Simulation summary

- bare Si(100), with buckled dimers (p(2×2)), surface Si atom (bonded to 3 Si, and to N of the adsorbate; 0.4 Å below the adsorbate-free surface's top heavy atom; one of 2 alike) beside intact adsorbed N2O, coverage 0.85 per nm²: r2SCAN+rVV10 (remark: at best metastable, as a reacted form is lower) shortest Si-Si bond distance 2.33 Å, Si-Si bond length (max) 2.34 Å, Si–N(ads) bond length 1.80 Å